First-principles data

DD-RSH-CAM run on MgO finished: computed maximum bandgap in the neighbourhood of the Fermi energy = 8.597 eV, computed HOMO-LUMO gap = 8.597 eV; vs experiment: band gap = 7.7 eV (approximate)